[DFT (r2SCAN)] Y2RbCl7 [No. 65]: K0 = 33 GPa
[DFT (r2SCAN)] perovskite RhLaO3: K0 = 191 GPa
[DFT-PBE] Ni2LaSi2 [No. 139]: K0 = 120 GPa
[r²SCAN+rVV10] CsAgN2O6 [No. 12]: K0 = 27 GPa